First-principles data

ZrGeO4 (I4_1/a, No. 88), (001) facet, slab: large by the study of adsorption in HSE06 (starting from r²SCAN's structures) -> HSE06 adsorption energy of NH3 -0.90 eV
NiTeO4 (P21/c), (11-1) surface by the study of adsorption in HSE06 (starting from r²SCAN's structures) -> HSE06 adsorption energy of NH3 -1.73 eV
BaY2O4 (Pnma, No. 62), (001) facet by the study of adsorption in HSE06 (starting from r²SCAN's structures) -> HSE06 adsorption energy of NH3 -0.79 eV
TaRuSb (F-43m), (110) surface, slab: large by the study of adsorption in HSE06 (starting from r²SCAN+rVV10's structures) -> HSE06 adsorption energy of NH3 -1.29 eV